Simulation summary

SiGe in R-3m | PW91 | mean electron effective mass 0.05 electron masses
TiSiO4 in P2, #3, at 5 GPa | r²SCAN+rVV10 (remark: doubtful) | mean electron effective mass 3.01 electron masses
BaWO4 in I41/a, at 6 GPa | PBE | mean electron effective mass 1.68 electron masses
Au7LiO4 in C2/m, #12 | PBE+D4 | mean electron effective mass 1.81 electron masses
anatase (TiO2) | mBJ | mean electron effective mass 0.84 electron masses [measured: electron mass 1 m_e (anatase, approximate)]
PdCs2F6 in Fm-3m, #225, -1% uniaxial strain along [111] | PBEsol | mean electron effective mass 3.10 electron masses
rock-salt MgO | GLLB-SC | mean electron effective mass 0.41 electron masses
alpha-Cs3Sb2Cl9 in P321, #150, at 2 GPa | revPBE+D3(BJ) | mean electron effective mass 0.44 electron masses
Sc5GaN6 in P2/m | RPBE | mean electron effective mass 0.26 electron masses
Hf2LaKO6 in P4/mmm, #123 | AM05 (remark: doubtful) | mean electron effective mass 0.60 electron masses
GaAlO3 in R3m, +1% biaxial strain in the (0001) plane | TPSS | mean electron effective mass 0.30 electron masses
HfGeSi2O8 in Immm, #71 | RPBE | mean electron effective mass 0.32 electron masses
ZrGeSi4N8 in Pm, #6 | r2SCAN | mean electron effective mass 0.92 electron masses
ordered In0.5Ga0.5S0.5Se0.5, ultrathin sheet, +0.5% biaxial strain in its plane | PBEsol | mean electron effective mass 0.21 electron masses
ordered Ba0.5Sr0.5TiO3 in P4mm, #99, +1.6% uniaxial strain along [110] | revPBE | mean electron effective mass 0.59 electron masses
ZrO2 in Pnma, #62 | PBE | mean electron effective mass 0.78 electron masses
PAsO4 in Pnma | GLLB-SC | mean electron effective mass 1.28 electron masses
ScBN2 in Cm, #8 | rev-vdW-DF2 | mean electron effective mass 0.84 electron masses
Pb7S6Se in C2/m, #12, +1% uniaxial strain along [001] | PBE (remark: doubtful) | mean electron effective mass 0.15 electron masses
VOCl in P2/c, #13 | SCAN (remark: doubtful: the gap is so narrow that the bands may be inverted) | mean electron effective mass 1.17 electron masses
Bi3Li2NaS6 in C2/m, #12, -1.5% biaxial strain in the (010) plane | PBE+D4 | mean electron effective mass 0.26 electron masses
Re3S4Cl in P-1, #2, -1.5% biaxial strain in the (001) plane | PBE+D3(BJ) | mean electron effective mass 2.71 electron masses
GaBNP in P-6m2, #187 | PBE+D3(BJ) | mean electron effective mass 0.23 electron masses
Bi2Te3 in R-3m | optB86b-vdW (remark: doubtful: the gap is so narrow that the bands may be inverted) | mean electron effective mass 0.08 electron masses [measured: electron mass 0.58 m_e (tetradymite, density-of-states)]